First-principles data

scission of surface-bound CCHCCHCHCC into surface-bound CCHCHCCHC and a carbon adatom on Ru(0001) | rev-vdW-DF2 | breaking C–C bond length in the transition state: 1.97 Å | abs(ν$_{imag}$) at the TS, rigid slab: 383 cm^-1 | q$_{Bader}$(ads) at the TS: -1.70 e | zero-point energy correction to the forward activation energy: -0.07 eV
titanium trialuminide (I4/mmm), molybdenum-on-aluminum substitution, energetically preferred site among the inequivalent ones | DFT-r2SCAN (remark: not checked against measurements) | heat of solution of molybdenum (references: bulk Mo and bulk Al): 0.92 eV
reaction of H$_{3}$PO$_{4}$ with Ga(OH)$_{2}$(H$_{2}$O)–AsH$_{2}$ (model compound for GaAs) that cleaves the Ga–As linkage in aqueous solution, 1 further explicit water, etchant at 1 mol/L, a path on which the metal first binds the new group | LC-ωPBE-D3(BJ)/SMD//B3LYP-D4 (remark: this method missed its lab check; a structure keeps a stray imaginary mode; includes the metal's uptake of water; the metal may hold too few waters) | Gibbs free energy of association of the separated reactants into the reactant complex at 25 °C: -26.2 kJ mol⁻¹
the gas-phase dissociative ionization e⁻ + RhOBr2 → RhBr2⁺ + O + 2 e⁻ | ωB97M-V//ωB97X-D3(BJ) (remark: not checked against measurements; unsure, as CCSD(T) disagrees; a ground state's spin is unsure) | thermochemical threshold E$_{th}$(0 K): 12.91 eV
acetylacetonate release IrO(acac)* → IrO* + acac* on iridium (111), acac: acetylacetonate | rev-vdW-DF2 (remark: this method missed its lab check; DFT didn't follow the whole path; the saddle is mainly another motion than the bond's breaking) | reaction barrier measured from the adsorbed reactant: 0.53 eV
reaction 3 Mo(C6H6)2(g) + 6 SiH2I2(g) → Mo3Si(s) + 6 C6H6(g) + SiI4(g) + 4 SiI2(g) + 6 H2(g) | optB88-vdW//rev-vdW-DF2 (remark: this method missed its lab check, putting depositions too far uphill) | ΔE$_{elec}$ of reaction: -1.02 eV | ΔG at 200 °C with each gas at 1 bar: -6.54 eV | ΔG at 300 °C with each gas at 1 bar: -7.62 eV | ΔG at 400 °C with each gas at 1 bar: -8.71 eV
polar dissociation of an isolated BiBr$_{3}$ molecule to BiBr$_{2}$⁺ and Br⁻ by electron impact | PBE0-D3(BJ)//ωB97X-D3(BJ) (remark: not checked against measurements) | thermochemical threshold E$_{th}$(0 K): 7.40 eV
SiHI adsorbed on the Si-terminated C54 TiSi$_{2}$(111) surface | rev-vdW-DF2 | shortest adsorbate-surface Si-Si bond length: 2.52 Å | minimum adsorbate–surface Si–Ti distance: 2.52 Å | Si–H bond length in the adsorbate: 1.50 Å | Si–I bond length in the adsorbate: 2.52 Å
β-gallium oxide (C2/m), complex formed by a germanium-on-gallium substitution and a gallium monovacancy, lowest-energy configuration for each charge state | DFT-r2SCAN (remark: its two charges lie on unlike sites or axes; not checked against measurements) | (0/2−) thermodynamic transition level above the valence band edge: 0.76 eV | pressure coefficient of ε(0/-2) − E$_{V}$: 21 meV/GPa | pressure coefficient of the (0/-2) transition level relative to the conduction band, as depth below the CBM: 24 meV/GPa
pristine TiN(100), reaction MoO2Cl2 → MoO2Cl2* (between the inhibitors) at a full inhibitor layer of 1-hexyne (bound by BuCCH → C6H9* + ½ H2; 5.6 per nm²), less one molecule per cell,, cell footprint 1.78 nm², gas pressure set to 10 Pa | transition-state theory on optB88-vdW//r²SCAN+rVV10 (remark: not checked against measurements; from a constrained structure, not a true saddle; the top may be a constrained point on the way into the layer; with estimated vibrations) | log10 of the site-normalised net rate (s⁻¹) at 250 °C, parallel reactions not considered: 2.0 | log10 of the site-normalised net rate (s⁻¹) at 400 °C, parallel reactions not considered: 1.5 | log10 of the site-normalised net rate (s⁻¹) at 550 °C, parallel reactions not considered: 1.2
removal of one iodine atom from an isolated FeI$_{3}$ molecule to leave FeI$_{2}$ | PBE0-D3(BJ)//ωB97X-D3(BJ) (remark: not checked against measurements) | BDE at 0 K: 1.36 eV
alpha-cristobalite SiO$_{2}$ (101) surface carrying 4.9 × 10¹⁴ single silanols/cm², band of the torsion of NH2 bonded to Mo (one mode per cell) at the reacting site after the step O-MoCl4* + NH3 → O-MoCl3(NH2)* + HCl (earlier: MoCl5 binds at O-H and loses Cl as HCl), cell area 1.6 nm² | r²SCAN+rVV10 (remark: not checked against measurements; the product may have lower forms) | per-cell infrared absorption intensity for light polarized normal to the surface: 0.0 km/mol
Al_Zr in a-Zr$_{61}$Ni$_{39}$, avg. over sites | DFT-r2SCAN (remark: not checked against measurements; a learned potential made the glass; only 2 sites gave a value) | substitutional formation energy referenced to bulk Al and bulk Zr: -0.62 eV
amorphous 2:3:1 indium-gallium-zinc oxide, O atom (bonded to 1 In, 1 Ga and 1 Zn; to 2 In, 1 Ga and 1 Zn without the defect; 3.58 Å from the defect) at an O vacancy (charge +2; the missing O was bonded to 1 In, 1 Ga and 1 Zn; nearest metals In at 2.8 Å, Zn at 2.9 Å, Ga at 3.1 Å, In at 3.3 Å and Ga at 3.5 Å) | DFT-r2SCAN (remark: such values missed their lab check; a learned potential made the glass; includes a lasting rearrangement of the glass) | ¹⁷O quadrupole coupling constant (C_Q): 5.47 MHz | electric field gradient asymmetry parameter: 0.88
silicon, rhenium at a substitutional site, net charge -1 per defect, number density 1 x 10^20/cm^3, scattering by free charge carriers excluded | r²SCAN + T-matrix and Boltzmann transport (remark: this method missed its lab check on dopants that give free carriers) | lattice contribution to thermal conductivity at 300 K including boundary scattering with L$_{b}$ = 20 nm: 13.1 W/m-K | lattice contribution to thermal conductivity at 300 K including boundary scattering with L$_{b}$ = 100 nm: 24.2 W/m-K | lattice contribution to thermal conductivity at 300 K including boundary scattering with L$_{b}$ = 1000 nm: 34.4 W/m-K
polar dissociation of an isolated ZrClBr molecule to ZrCl⁺ and Br⁻ by electron impact | CCSD(T)//ωB97X-D3(BJ) (remark: not checked against measurements) | thermochemical threshold E$_{th}$(0 K): 8.00 eV